First-principles data

ωB97M-V/SMD//B3LYP-D4 gives the second transition state in the aqueous cleavage of the Si-O bond of SiF3-OSi(OH)3 (a cluster model of SiO2) by water (helped by H2PO4⁻) (3 further explicit waters, etchant at 1 mol/L, associative path; at this point: H transfer) a Si-O Wiberg bond order (bond to the leaving group) of 0.69, an intrinsic atomic orbital charge on the central Si of 2.03 e and an intrinsic atomic orbital charge on the leaving O of -1.03 e.

ωB97M-V/SMD//B3LYP-D4 gives the third transition state in the aqueous cleavage of the Si-O bond of Si(OH)3-OSiH3 (a cluster model of SiO2) by water (helped by H2PO4⁻) (3 further explicit waters, etchant at 1 mol/L, associative path; at this point: Si-O breaks and H transfer) a Si-O Wiberg bond order (bond to the leaving group) of 0.42, an intrinsic atomic orbital charge on the central Si of 1.86 e and an intrinsic atomic orbital charge on the leaving O of -0.92 e.

ωB97M-V/SMD//B3LYP-D4 predicts that the first intermediate in the aqueous cleavage of the Si-O bond of Si(OH)3-OAs(OH)2 (a cluster model of arsenic-doped oxide) by water (3 further explicit waters, in pure water, associative path; at this point: adduct) has a Si-O Wiberg bond order (bond to the leaving group) of 0.60, an intrinsic atomic orbital charge on the central Si of 1.85 e and an intrinsic atomic orbital charge on the leaving O of -0.96 e.

ωB97M-V/SMD//B3LYP-D4 gives the third transition state in the aqueous cleavage of the Si-O bond of Si(OH)3-OAl(OH)2(H2O) (a cluster model of a silicate of Al) by water (3 further explicit waters, in pure water, associative path; at this point: Si-O breaks) a Si-O Wiberg bond order (bond to the leaving group) of 0.21, an intrinsic atomic orbital charge on the central Si of 1.91 e and an intrinsic atomic orbital charge on the leaving O of -0.90 e.

ωB97M-V/SMD//B3LYP-D4 gives the first intermediate in the aqueous cleavage of the Si-O bond of Si(NH2)(OH)2-OSiH3 (a cluster model of silicon oxynitride) by acid hydrolysis with H3O⁺ (3 further explicit waters, etchant at 1 mol/L, associative path; at this point: adduct) a Si-O Wiberg bond order (bond to the leaving group) of 0.68, an intrinsic atomic orbital charge on the central Si of 1.88 e and an intrinsic atomic orbital charge on the leaving O of -1.03 e.

ωB97M-V/SMD//B3LYP-D4 predicts that transition state 2 for aqueous-phase rupture of the Si–O bond by H₂O in a SiF₃-OSi(OSiH₃)₃ cluster representing SiO₂ (3 further explicit waters, in pure water, associative path; at this point: H transfer) has a Si-O Wiberg bond order (bond to the leaving group) of 0.67, an intrinsic atomic orbital charge on the central Si of 2.03 e and an intrinsic atomic orbital charge on the leaving O of -1.01 e.

ωB97M-V/SMD//B3LYP-D4 predicts that the second transition state for Si–O bond cleavage in Si(OSiH₃)(OH)F-OSiH₃ (SiO₂ cluster model) by HF in aqueous solution (3 further explicit waters, etchant at 1 mol/L, associative path; at this point: H transfer) has a Si-O Wiberg bond order (bond to the leaving group) of 0.46, an intrinsic atomic orbital charge on the central Si of 1.97 e and an intrinsic atomic orbital charge on the leaving O of -0.91 e.

ωB97M-V/SMD//B3LYP-D4 gives the second transition state in the aqueous cleavage of the Si-O bond of Si(OH)3-OH by OH⁻ (3 further explicit waters, etchant at 1 mol/L, associative path; at this point: Si-O breaks) a Si-O Wiberg bond order (bond to the leaving group) of 0.21, an intrinsic atomic orbital charge on the central Si of 1.89 e and an intrinsic atomic orbital charge on the leaving O of -0.90 e.

ωB97M-V/SMD//B3LYP-D4 gives the second intermediate in the aqueous cleavage of the Si-O bond of Si(OH)3-OGe(OH)3 (a cluster model of SiGe's oxide) by HF with H3O⁺ (3 further explicit waters, etchant at 1 mol/L, its parts already together, associative path; at this point: adduct) a Si-O Wiberg bond order (bond to the leaving group) of 0.39, an intrinsic atomic orbital charge on the central Si of 1.94 e, an intrinsic atomic orbital charge on the leaving O of -0.81 e and a Si-F Wiberg bond order (new bond) of 0.53.

ωB97M-V/SMD//B3LYP-D4 predicts that the first transition state in the aqueous cleavage of the Si-O bond of Si(OSi(OH)3)2(OH)-OSi(OH)3 (a cluster model of SiO2) by OH⁻ (3 further explicit waters, etchant at 1 mol/L, associative path; at this point: Si-O forms) has a Si-O Wiberg bond order (bond to the leaving group) of 0.69, an intrinsic atomic orbital charge on the central Si of 1.91 e, an intrinsic atomic orbital charge on the leaving O of -1.02 e and a Si-O Wiberg bond order (forming bond) of 0.22.

ωB97M-V/SMD//B3LYP-D4 predicts that the third transition state in the aqueous cleavage of the Si-O bond of Si(OH)3-OHf(OH)3 (a cluster model of a silicate of Hf) by water (helped by H3PO4) (3 further explicit waters, etchant at 1 mol/L, associative path; at this point: Si-O breaks) has a Si-O Wiberg bond order (bond to the leaving group) of 0.21, an intrinsic atomic orbital charge on the central Si of 1.91 e and an intrinsic atomic orbital charge on the leaving O of -0.83 e.

ωB97M-V/SMD//B3LYP-D4 gives the intermediate in the aqueous cleavage of the Si-O bond of Si(CH(CH3)2)(OH)2-OSiH3 (a cluster model of a low-k film or a silane's monolayer) by OH⁻ (3 further explicit waters, etchant at 1 mol/L, associative path; at this point: adduct) a Si-O Wiberg bond order (bond to the leaving group) of 0.47, an intrinsic atomic orbital charge on the central Si of 1.74 e and an intrinsic atomic orbital charge on the leaving O of -1.02 e.